Computed values

Task: estimate the DFT-LDA result for TaNbO$_5$ [Pmc2$_1$, orthorhombic].
Answer: energy of mixing from Ta2O5 and Nb2O5 in the Pbam structure 1.014 meV/atom

Q: What does SevenNet-0 (machine-learned potential) give for Ta$_3$NbO$_{10}$ [Pm, monoclinic]?
A: The energy of mixing from Ta2O5 and Nb2O5 in the Pbam structure is 1.106 meV/atom.